DFT results

SiTe in Cmc21, holes by r2SCAN+SOC (remark: The undoped crystal's own electrons and holes change the coefficient by 10 μV/K or more up to 10¹⁸ per cm³ at 600 K and up to 10¹⁹ at 900 K, and the second set's often at heavier doping and lower temperature too. Those values, of which some even have their sign reversed, hang on the gap, and on giving electrons and holes the same relaxation time. r2SCAN usually makes a gap too narrow. HSE06 gives these bands a gap of 0.91 eV) → Seebeck coefficient (1e+18 cm⁻³ doping, 600 K) 528 μV K⁻¹, Seebeck coefficient (1e+19 cm⁻³ doping, 600 K) 483 μV K⁻¹, Seebeck coefficient (1e+20 cm⁻³ doping, 600 K) 292 μV K⁻¹, Seebeck coefficient (1e+21 cm⁻³ doping, 600 K) 119 μV K⁻¹
Li2(BF4)F in I41/amd, mobile electrons by HSE06+SOC → Seebeck coefficient (1e+18 cm⁻³ doping, 600 K) -539 μV K⁻¹, Seebeck coefficient (1e+19 cm⁻³ doping, 600 K) -342 μV K⁻¹, Seebeck coefficient (1e+20 cm⁻³ doping, 600 K) -159 μV K⁻¹, Seebeck coefficient (1e+21 cm⁻³ doping, 600 K) -44 μV K⁻¹